First-principles data

compound & case & method & remark & result \\
\hline
pristine W(110) & ordered monolayer of the thiol C6H6S (R-SH → RS* + ½ H2, R = phenyl), grafting density 3.54 molecules/nm², 1 per simulation cell & optB88-vdW on rev-vdW-DF2 geometries & this kind of calculation missed its lab check; such changes were mostly too negative; noisy by about 0.05 eV & ΔWF upon coating -1.37 eV \\
bare TiN(100) & ordered monolayer of the thiol C8H18S (R-SH → RS* + ½ H2, R = octyl), 3.2 molecules per nm², 2 per cell & r2SCAN+rVV10 on rev-vdW-DF2 geometries & this kind of calculation missed its lab check; such changes were mostly too negative & ΔWF upon coating 1.16 eV \\
pristine Cu(111) & ordered monolayer of the phosphonic acid C4H11O3P (R-PO(OH)2 → RPO3* + H2, R = butyl), grafting density 5.21 molecules/nm², 2 per simulation cell & rev-vdW-DF2 & this kind of calculation missed its lab check; such changes were mostly too negative; includes a rearrangement of the surface; without spin, though the layer may be magnetic & ΔWF upon coating -0.54 eV \\
HfO$_{2}$(001) (monoclinic, clean surface) & ordered monolayer of the phosphonic acid C8H19O3P (R-PO(OH)2 → RPO3H* + H*, R = octyl, H* on a surface anion), grafting density 3.79 molecules/nm², 1 per simulation cell & rev-vdW-DF2 & this kind of calculation missed its lab check; such changes were mostly too negative & coating-induced vacuum level shift without band bending -1.53 eV \\